First-principles data

Q: What does harmonic transition-state theory on RPBE//rev-vdW-DF2 give for the reaction Zn(C2H5)2* + MoF6* → Zn(C2H5)2F* + MoF5* on Mo(110) (remark: a bond is so stretched that an adsorbate may be little more than its pieces; the path may rise further; only an estimate, as no saddle converged; further bonds break past the saddle)?
A: The log10(k_rev/s⁻¹) at 300 °C, per site at unit coverages is 1.2.